Simulation summary

Ga3PSe3 in Pmn2_1, gap: HSE06, wavelength: 193, period: 100, width: 30, height: 150
functional: an index that was given by hand
remark: with an index that was given by hand
WGP extinction ratio at 193 nm: 20.2 dB
TM transmittance of the wire-grid polarizer at 193 nm: 33 %
n_film(193 nm): 1.62
k_film(193 nm): 2.47

BaAg2As2 in I4/mmm
functional: Meep, on r²SCAN
WGP extinction ratio at 193 nm: 16.8 dB
TM transmittance of the wire-grid polarizer at 193 nm: 27 %

Ti3Zn2O in P4_132
functional: Meep, on r²SCAN+rVV10
WGP extinction ratio at 193 nm: 13.1 dB
TM transmittance of the wire-grid polarizer at 193 nm: 26 %

TiPtGa in P6_3/mmc
functional: Meep, on r²SCAN
WGP extinction ratio at 193 nm: 18.7 dB
TM transmittance of the wire-grid polarizer at 193 nm: 29 %

fluorite cadmium difluoride in Fm-3m
functional: Meep, on r²SCAN with the gap of HSE06
WGP extinction ratio at 193 nm: 2.8 dB
TM transmittance of the wire-grid polarizer at 193 nm: 80 %

SrAu2Ga2 in P4/nmm
functional: Meep, on r²SCAN
WGP extinction ratio at 193 nm: 15.1 dB
TM transmittance of the wire-grid polarizer at 193 nm: 26 %

PrCu2Sn2 in P4/nmm
functional: Meep, on r²SCAN
WGP extinction ratio at 193 nm: 14.5 dB
TM transmittance of the wire-grid polarizer at 193 nm: 30 %

monoclinic nickel tungsten oxide
functional: Meep, on r²SCAN+U with the gap of HSE06
WGP extinction ratio at 193 nm: 33.1 dB
TM transmittance of the wire-grid polarizer at 193 nm: 27 %